compound	space group	system	functional	remark	surface energy [J/m²]
tetragonal TlAgI2	No. 140	(101) face, slab thickness = 11.1 Å	HSE06	-	0.08
Sr2ZnO3	C2/c	(001) surface, 11.8 Å film	r2SCAN	-	1.09
tetragonal ZnMoNbTi	No. 99	(110) face, slab thickness = 4.6 Å	PBEsol	-	2.24
orthorhombic ZnCdSSe	No. 31	(110) face, slab thickness = 14.0 Å	HSE06	-	0.34
trigonal Nb2HfC3	No. 164	(10-10) face, slab thickness = 5.5 Å	r2SCAN	-	3.74
hexagonal Y2RbCsSe4	No. 187	(11-20) face, slab thickness = 8.4 Å	r2SCAN	-	0.52
Ta5Pt	Cmmm	(010) surface, 6.7 Å film	EAM (force field)	-	2.10
trigonal BiSnAu	No. 156	(11-20) face, slab thickness = 10.5 Å	PET-OMat-S (machine-learned potential)	-	0.39
tetragonal Ni8Mo	No. 139	(100) face, slab thickness = 14.9 Å	EAM (force field)	-	1.95
monoclinic RuLaSi2	No. 11	(010) face, slab thickness = 4.1 Å	vdW-DF2	doubtful: it includes the strain energy of another functional's geometry	0.95
monoclinic HgAg2GeS3Se	No. 8	(010) face, slab thickness = 15.9 Å	LDA	doubtful: it includes the strain energy of another functional's geometry	0.48
monoclinic Ga2In2La3	No. 12	(010) face, slab thickness = 6.2 Å	optB88-vdW	doubtful: it includes the strain energy of another functional's geometry	1.02
UMn4P2	P42/mnm	(001) surface, 8.9 Å film	PBEsol+SOC	doubtful	2.85
rhombohedral ZnCd3MgTe5	No. 160	(11-20) face, slab thickness = 9.0 Å	PBEsol	-	0.28
monoclinic SnAu9	No. 12	(100) face, slab thickness = 4.7 Å	PBEsol	-	1.11
trigonal Mg2SrAs2	No. 164	(11-20) face, slab thickness = 8.8 Å	PBEsol	-	0.84
monoclinic TiZr2HfN4	No. 12	(010) face, slab thickness = 6.3 Å	PBEsol	-	2.93
Ce2SeF4	R-3m	(10-11) surface, 3.5 Å film	PBEsol	-	0.63
tetragonal NiMnN2	No. 122	(110) face, slab thickness = 7.5 Å	r2SCAN+rVV10	-	1.76
orthorhombic VScO3	No. 62	(001) face, slab thickness = 5.0 Å	MACE-MPA-0 (machine-learned potential)	-	1.45
tetragonal Ga2PdCaGe	No. 107	(100) face, slab thickness = 8.2 Å	r2SCAN	-	0.94
marrite (PbAgAsS3)	-	(001) face, slab thickness = 10.9 Å	HSE06	-	0.22
tetragonal In4Rh	No. 123	(001) face, slab thickness = 12.0 Å	r2SCAN	-	0.61
tetragonal In5Pt	No. 140	(100) face, slab thickness = 10.5 Å	r2SCAN+SOC	doubtful: it includes the strain energy of another functional's geometry	0.59
tetragonal MoTa	No. 99	(110) face, slab thickness = 9.0 Å	PBEsol	-	2.96
PdGa3	Cmcm	(100) surface, 6.8 Å film	PET-MAD-S 1.6 (machine-learned potential)	-	0.92
trigonal Ni3Ru5	No. 156	(11-20) face, slab thickness = 6.6 Å	PBEsol	-	3.25
tetragonal PdMgSrGe2	No. 119	(100) face, slab thickness = 8.6 Å	HSE06	doubtful: it includes the strain energy of another functional's geometry	0.99
tetragonal Al4ScY3	No. 123	(110) face, slab thickness = 7.4 Å	PBEsol	-	1.34
Rb2CdZn2S4	C2/m	(010) surface, 5.8 Å film	HSE06	-	0.52
tetragonal AlCu2Pt	No. 119	(100) face, slab thickness = 3.7 Å	r2SCAN	-	1.77
rhombohedral Pd4Sc2LaMg	No. 166	(11-20) face, slab thickness = 4.6 Å	PET-OMAD-S (machine-learned potential)	-	1.07